{"formula": "SrMg4Zn", "sg": "Pmma", "case": "neutral Zn vacancy, 48-atom cell", "xc": "BEEF-vdW", "average DOS within approximately ±0.4 eV of the Fermi level [states/eV per atom]": 0.500}
{"formula": "Sc₂AsSe", "sg": "#194", "case": "substitutional Bi impurity at the Sc site (Bi_Sc), 6.25% Bi", "xc": "DFT-r2SCAN", "average DOS within approximately ±0.4 eV of the Fermi level [states/eV per atom]": 0.436}
{"formula": "La₃PSe₂", "sg": "#71", "xc": "DFT-HSE06", "average DOS within approximately ±0.4 eV of the Fermi level [states/eV per atom]": 0.364}
{"formula": "In₂BiSe", "sg": "#70", "xc": "DFT-HSE06", "average DOS within approximately ±0.4 eV of the Fermi level [states/eV per atom]": 0.271}